{"compound": "bare cubic TaN(100), distorted", "system": "surface Ta atom (bonded to 5 N, and to N of the adsorbate; 0.5 Å below the adsorbate-free surface's top heavy atom; one of 3 alike) beside intact adsorbed Hf(NMe2)4, coverage 0.65 per nm²", "method": "RPBE ΔSCF on r2SCAN+rVV10 geometries", "remark": "its lab check passed, but had no case like this; the thin slab distorts; the surface is metastable, as it has a lower form; the slab is probably too thin, so it may be 0.4 eV off", "core-level Ta 4f7/2 binding-energy shift (relative to the substrate's own line) [eV]": -0.14}